DFT results

Formula; Space group; Case; Functional; Result
Zn₂BeO₃; Imm2; temperature: 300; r²SCAN; "lattice thermal conductivity along the most conductive direction at 300 K (BTE, r2SCAN) 24.63 W/mK; isotope-pure κph at T = 300 K, averaged over directions (BTE, r2SCAN) 25.00 W/mK; r2SCAN BTE 4ph share of heat-carrying phonon scattering at T = 300 K 6.2 %; phonon mean free path at which the normalized cumulative κL reaches 0.5 (BTE with r2SCAN, T = 300 K) 80.5 nm; κL along a at 300 K (BTE, r2SCAN) 23.37 W/mK; κph(300 K) parallel to b from the Peierls–Boltzmann equation at the r²SCAN level 24.63 W/mK"
CuMg₅O₆; C2; temperature: 300; Boltzmann equation in the hybrid HSE06; "avg. phonon linewidth/frequency (300 K, BTE, HSE06) 0.94 %; proportion of lattice thermal conductivity due to interband phonon tunnelling at 300 K (Boltzmann transport, HSE06) 8.03 %"